Formula	Space group	System	Functional	CBM depth below vacuum [eV]
LiYSiO4(12-1) slab	No. 14	terminated by Li over O, O, 2 O, 2 O, O, O and LiY2Si2, from the bulk band edges	HSE06	0.65
perrierite-type Sr4Ti5Si4O22(001) slab	No. 12	terminated by 2 O over Sr2Si, from the bulk band edges	r²SCAN	3.81